Simulation summary

LaPdGa (space group Pnma, #62) was studied in r2SCAN meta-GGA (remark: metallic, and in good metals electrons carry most of the heat), where its κe (Wiedemann–Franz, 300 K) equals 9.2 W/m·K, its B/G ratio equals 3.69, its speed of longitudinal sound waves equals 3.77 km s⁻¹, its transverse acoustic velocity equals 1.68 km s⁻¹, its average sound velocity equals 1.90 km s⁻¹, its Debye characteristic temperature equals 203 K and its minimal lattice thermal conductivity (k_min) equals 0.51 W/m·K.
Within r2SCAN meta-GGA, SrGaSn (space group P3m1) (remark: metallic, and in good metals electrons carry most of the heat) is found to have a κe (Wiedemann–Franz, 300 K) of 9.2 W/m·K, a B/G ratio of 1.36, a speed of longitudinal sound waves of 4.00 km s⁻¹, a transverse acoustic velocity of 2.44 km s⁻¹, an average sound velocity of 2.69 km s⁻¹, a Debye characteristic temperature of 261 K and a minimal lattice thermal conductivity (k_min) of 0.53 W/m·K.
Within r2SCAN meta-GGA, SrAuAl (space group P213) (remark: metallic, and in good metals electrons carry most of the heat) is found to have a κe (Wiedemann–Franz, 300 K) of 23 W/m·K, a B/G ratio of 3.18, a speed of longitudinal sound waves of 3.47 km s⁻¹, a transverse acoustic velocity of 1.63 km s⁻¹, an average sound velocity of 1.84 km s⁻¹, a Debye characteristic temperature of 183 K and a minimal lattice thermal conductivity (k_min) of 0.42 W/m·K.
YNi2In (space group P63/mmc, #194) was studied in r2SCAN meta-GGA (remark: metallic, and in good metals electrons carry most of the heat), where its κe (Wiedemann–Franz, 300 K) equals 32 W/m·K, its B/G ratio equals 2.51, its speed of longitudinal sound waves equals 4.40 km s⁻¹, its transverse acoustic velocity equals 2.24 km s⁻¹, its average sound velocity equals 2.51 km s⁻¹, its Debye characteristic temperature equals 288 K and its minimal lattice thermal conductivity (k_min) equals 0.73 W/m·K.
BaAl3Si (space group I4mm) was studied in r2SCAN meta-GGA (remark: metallic, and in good metals electrons carry most of the heat), where its κe (Wiedemann–Franz, 300 K) equals 28 W/m·K, its B/G ratio equals 1.49, its speed of longitudinal sound waves equals 5.52 km s⁻¹, its transverse acoustic velocity equals 3.28 km s⁻¹, its average sound velocity equals 3.63 km s⁻¹, its Debye characteristic temperature equals 383 K and its minimal lattice thermal conductivity (k_min) equals 0.84 W/m·K.
V4CN (space group C2/m) was studied in r2SCAN meta-GGA (remark: metallic, and in good metals electrons carry most of the heat), where its κe (Wiedemann–Franz, 300 K) equals 37 W/m·K, its B/G ratio equals 1.84, its speed of longitudinal sound waves equals 8.40 km s⁻¹, its transverse acoustic velocity equals 4.72 km s⁻¹, its average sound velocity equals 5.25 km s⁻¹, its Debye characteristic temperature equals 712 K and its minimal lattice thermal conductivity (k_min) equals 2.1 W/m·K.
Within r2SCAN meta-GGA, TiIr (space group Cmmm, #65) (remark: metallic, and in good metals electrons carry most of the heat) is found to have a κe (Wiedemann–Franz, 300 K) of 25 W/m·K, a B/G ratio of 2.96, a speed of longitudinal sound waves of 5.11 km s⁻¹, a transverse acoustic velocity of 2.47 km s⁻¹, an average sound velocity of 2.78 km s⁻¹, a Debye characteristic temperature of 336 K and a minimal lattice thermal conductivity (k_min) of 0.93 W/m·K.
Nd3Ga (space group Pm-3m) was studied in r2SCAN meta-GGA (remark: metallic, and in good metals electrons carry most of the heat), where its κe (Wiedemann–Franz, 300 K) equals 5.6 W/m·K, its B/G ratio equals 2.09, its speed of longitudinal sound waves equals 3.20 km s⁻¹, its transverse acoustic velocity equals 1.73 km s⁻¹, its average sound velocity equals 1.93 km s⁻¹, its Debye characteristic temperature equals 188 K and its minimal lattice thermal conductivity (k_min) equals 0.40 W/m·K.